DFT results

With PBEsol+SOC, we obtain for In2CuMnS4 [Amm2] an electronic DOS in a window of about ±0.2 eV centered on the Fermi energy of 0.350 states/eV per atom, a maximum local spin moment of 3.791 Bohr magnetons and a maximum absolute local orbital moment of 0.025 Bohr magnetons.
With DFT (PBEsol), we obtain for TiTcNiAl [F-43m] (lattice fixed to that of TiTcPtAl) an electronic DOS in a window of about ±0.2 eV centered on the Fermi energy of 0.222 states/eV per atom, an avg. Fermi velocity vF of 2.605 10⁵ m/s, a Voigt–Reuss–Hill shear modulus of 80.97 GPa, a VRH-averaged elastic modulus E of 204.7 GPa, an elastic stiffness c11 of 256.4 GPa and an elastic stiffness c12 of 88.88 GPa.